formula & symmetry & case & theory & nearest-neighbour distance d_NN of Pt (neighbour: Se), charge -1 [Å] & displacement of Pt from the lattice site in charge state -1 [Å] & nearest-neighbour distance d_NN of Pt (neighbour: Se), charge -2 [Å] & displacement of Pt from the lattice site in charge state -2 [Å] \\
\hline
MgZnSe2 & P-4m2 & Pt on Zn's site, an ordered alloy & DD-RSH-CAM & 2.42 & 0.90 & 2.39 & 1.31 \\